## AlMe2Cl adsorbed on α-cristobalite SiO2(101) with 4.9 single silanols per nm², molecular adsorption, coverage 0.61 nm⁻²
rev-vdW-DF2//r2SCAN+rVV10 results
remark: the same calculation in r2SCAN+rVV10 missed its lab check; counts from the monomer, though the vapour can be largely dimers
adsorption energy, negative when adsorption is favourable: -1.26 eV

## Ta(NMe2)5 adsorbed on Si(111), with one H on each top Si atom, coverage 0.87 per nm², intact
ωB97M-V//r2SCAN+rVV10 results
remark: not checked against measurements
adsorption energy, negative when adsorption is favourable: -0.73 eV

## TiI₄ adsorbed at the fluorinated (1̄11) face of monoclinic HfO₂, 18.3 F per square nanometre, molecular adsorption, coverage 0.76 nm⁻²
r2SCAN+rVV10 in VASP results
remark: not checked against measurements; the surface is metastable, as it has a lower form; a bond of the surface opens
adsorption energy, negative when adsorption is favourable: -0.58 eV

## TiCl₄ precursor or reactant on an unpassivated α-Al₂O₃(0001) surface, molecular adsorption, coverage 0.73 nm⁻²
RPA+rSE@PBEsol//r2SCAN+rVV10 results
remark: not checked against measurements; partly dissociated, with a bond stretched by over 18%
adsorption energy, negative when adsorption is favourable: -3.74 eV